First-principles data

compound, symmetry, theory, incompressibility [GPa]
Ta2TiC2, C2/c, DFT-r2SCAN, 233
La3HfBi5, P63/mcm, r²SCAN+rVV10, 61
MgCa7, I4/mmm, DFT-r2SCAN, 19
In2K3P3, Cmcm, r²SCAN+rVV10, 27
Mn4ZnGaC2, P-6m2, DFT-r2SCAN, 149
Ir2Co, Cm, DFT-r2SCAN, 308
AuPtNi2Sc4, R-3m, DFT-r2SCAN, 122
RhCo8, I4/mmm, DFT-r2SCAN, 210